Calculated properties

Crystal	Space group	Case	Method	Result
Ba3CaSi2	Ibam, orthorhombic	potassium on the barium site (K_Ba), 4a position (0, 0, 0.25), optimal growth conditions for forming this defect	r²SCAN with HSE06 band edges	formation energy with Fermi level at valence band top (charge 0) 0.85 eV; formation energy with Fermi level at valence band top (charge -1) 0.86 eV
Ru2O5	C2/c, monoclinic	-	r2SCAN meta-GGA	formation energy -1.03 eV per atom
CaIrSn2(010) surface	Cmcm, orthorhombic	top layer Ca, then 2 Sn	r2SCAN meta-GGA	surface energy 0.74 J/m²
GdV0.375Ti0.625O3	Pnma	random alloy	r²SCAN+U	mean nearest neighbour distances (V–O) 2.09 Å; mean nearest neighbour distances (Ti–O) 2.01 Å